Crystal; Symmetry; Functional; Result
FePtO4; No. 109; r2SCAN+U; "mean net atomic charge of Fe from Bader analysis 1.97 e; mean net atomic charge of Pt from Bader analysis 1.86 e; mean net atomic charge of O from Bader analysis -0.96 e"
Ba2HfS4; Pnma; r2SCAN+rVV10; "mean net atomic charge of Ba from Bader analysis 1.53 e; mean net atomic charge of Hf from Bader analysis 2.05 e; mean net atomic charge of S from Bader analysis -1.28 e"
Sr3PdAu2; No. 65; r²SCAN; "mean net atomic charge of Sr from Bader analysis 1.34 e; mean net atomic charge of Pd from Bader analysis -1.36 e; mean net atomic charge of Au from Bader analysis -1.33 e"
Rb2CoO3; No. 64; r2SCAN+U; "mean net atomic charge of Rb from Bader analysis 0.85 e; mean net atomic charge of Co from Bader analysis 1.67 e; mean net atomic charge of O from Bader analysis -1.13 e"
Cu2Au8In; No. 12; r²SCAN; "mean net atomic charge of Cu from Bader analysis 0.41 e; mean net atomic charge of Au from Bader analysis -0.22 e; mean net atomic charge of In from Bader analysis 0.96 e"
ZrNbCu2Si4; No. 99; r²SCAN; "mean net atomic charge of Zr from Bader analysis 1.46 e; mean net atomic charge of Nb from Bader analysis 1.02 e; mean net atomic charge of Cu from Bader analysis -0.24 e; mean net atomic charge of Si from Bader analysis -0.50 e"
Pr4B4O11F2; No. 15; r²SCAN; "mean net atomic charge of Pr from Bader analysis 2.32 e; mean net atomic charge of B from Bader analysis 2.42 e; mean net atomic charge of O from Bader analysis -1.57 e; mean net atomic charge of F from Bader analysis -0.84 e"
Rb4YNp3S8; R-3m; r2SCAN+rVV10; "mean net atomic charge of Rb from Bader analysis 0.80 e; mean net atomic charge of Y from Bader analysis 2.03 e; mean net atomic charge of Np from Bader analysis 1.88 e; mean net atomic charge of S from Bader analysis -1.36 e"
KScW2O8 (potassium scandium double tungstate); No. 15; r²SCAN; "mean net atomic charge of K from Bader analysis 0.87 e; mean net atomic charge of Sc from Bader analysis 2.18 e; mean net atomic charge of W from Bader analysis 3.10 e; mean net atomic charge of O from Bader analysis -1.16 e"
ordered BaZn2In1.5Al0.5; No. 115; r²SCAN; "mean net atomic charge of Ba from Bader analysis 1.22 e; mean net atomic charge of Zn from Bader analysis -0.41 e; mean net atomic charge of In from Bader analysis -0.34 e; mean net atomic charge of Al from Bader analysis 0.21 e"
Sc2Ir3Ga9; Cmcm; r²SCAN; "mean net atomic charge of Sc from Bader analysis 1.55 e; mean net atomic charge of Ir from Bader analysis -1.55 e; mean net atomic charge of Ga from Bader analysis 0.17 e"
Nb14InSn; No. 65; r²SCAN; "mean net atomic charge of Nb from Bader analysis 0.11 e; mean net atomic charge of In from Bader analysis -0.66 e; mean net atomic charge of Sn from Bader analysis -0.89 e"
Cs3AuBr; No. 40; r2SCAN+rVV10; "mean net atomic charge of Cs from Bader analysis 0.59 e; mean net atomic charge of Au from Bader analysis -0.87 e; mean net atomic charge of Br from Bader analysis -0.85 e"
MnPd8Te2; No. 12; r²SCAN; "mean net atomic charge of Mn from Bader analysis 0.97 e; mean net atomic charge of Pd from Bader analysis -0.20 e; mean net atomic charge of Te from Bader analysis 0.31 e"
CsCdAuS2; No. 67; r2SCAN+rVV10; "mean net atomic charge of Cs from Bader analysis 0.83 e; mean net atomic charge of Cd from Bader analysis 0.89 e; mean net atomic charge of Au from Bader analysis 0.00 e; mean net atomic charge of S from Bader analysis -0.86 e"
Sr3Zn8Al3; No. 71; r²SCAN; "mean net atomic charge of Sr from Bader analysis 1.31 e; mean net atomic charge of Zn from Bader analysis -0.58 e; mean net atomic charge of Al from Bader analysis 0.22 e"
YMg2Al6; No. 191; r²SCAN; "mean net atomic charge of Y from Bader analysis 1.29 e; mean net atomic charge of Mg from Bader analysis 1.55 e; mean net atomic charge of Al from Bader analysis -0.73 e"
Ra2AcOsO6; No. 225; r²SCAN; "mean net atomic charge of Ra from Bader analysis 1.61 e; mean net atomic charge of Ac from Bader analysis 2.19 e; mean net atomic charge of Os from Bader analysis 2.36 e; mean net atomic charge of O from Bader analysis -1.30 e"
Ag5Zn2; No. 15; r²SCAN; "mean net atomic charge of Ag from Bader analysis -0.12 e; mean net atomic charge of Zn from Bader analysis 0.29 e"
SrAs2O4; No. 12; r2SCAN+rVV10; "mean net atomic charge of Sr from Bader analysis 1.66 e; mean net atomic charge of As from Bader analysis 1.74 e; mean net atomic charge of O from Bader analysis -1.28 e"
NbNi15Sb4; No. 123; r²SCAN; "mean net atomic charge of Nb from Bader analysis 1.28 e; mean net atomic charge of Ni from Bader analysis -0.16 e; mean net atomic charge of Sb from Bader analysis 0.27 e"
BaAu2Ge2; No. 139; r²SCAN; "mean net atomic charge of Ba from Bader analysis 1.34 e; mean net atomic charge of Au from Bader analysis -0.83 e; mean net atomic charge of Ge from Bader analysis 0.16 e"
SiSb2; No. 55; r2SCAN+rVV10; "mean net atomic charge of Si from Bader analysis 0.06 e; mean net atomic charge of Sb from Bader analysis -0.03 e"
CaLa3Y2Te6; No. 12; r2SCAN+rVV10; "mean net atomic charge of Ca from Bader analysis 1.41 e; mean net atomic charge of La from Bader analysis 1.47 e; mean net atomic charge of Y from Bader analysis 1.68 e; mean net atomic charge of Te from Bader analysis -1.53 e"
Ra2AgIO6; No. 225; r²SCAN; "mean net atomic charge of Ag from Bader analysis 0.77 e; mean net atomic charge of Ra from Bader analysis 1.66 e; mean net atomic charge of I from Bader analysis 3.50 e; mean net atomic charge of O from Bader analysis -1.27 e"
Li3Cu3Ta2S8; No. 23; r²SCAN; "mean net atomic charge of Li from Bader analysis 0.90 e; mean net atomic charge of Cu from Bader analysis 0.49 e; mean net atomic charge of Ta from Bader analysis 2.00 e; mean net atomic charge of S from Bader analysis -1.02 e"
Rb2NiO2; No. 139; r2SCAN+U; "mean net atomic charge of Rb from Bader analysis 0.83 e; mean net atomic charge of Ni from Bader analysis 0.74 e; mean net atomic charge of O from Bader analysis -1.20 e"
cubic europous fluoride; -; r²SCAN; "mean net atomic charge of Eu from Bader analysis 1.70 e; mean net atomic charge of F from Bader analysis -0.85 e"
LaIr2Ge2; P4/nmm; r²SCAN; "mean net atomic charge of La from Bader analysis 1.64 e; mean net atomic charge of Ir from Bader analysis -1.09 e; mean net atomic charge of Ge from Bader analysis 0.27 e"
Cs3PuNb2O8; No. 164; r2SCAN+U; "mean net atomic charge of Cs from Bader analysis 0.86 e; mean net atomic charge of Pu from Bader analysis 2.21 e; mean net atomic charge of Nb from Bader analysis 2.63 e; mean net atomic charge of O from Bader analysis -1.26 e"
TlAgSn2Cl6; P1; r2SCAN+rVV10; "mean net atomic charge of Tl from Bader analysis 0.76 e; mean net atomic charge of Ag from Bader analysis 0.62 e; mean net atomic charge of Sn from Bader analysis 1.29 e; mean net atomic charge of Cl from Bader analysis -0.66 e"
La4W3N10; No. 139; r²SCAN; "mean net atomic charge of La from Bader analysis 1.97 e; mean net atomic charge of W from Bader analysis 2.64 e; mean net atomic charge of N from Bader analysis -1.58 e"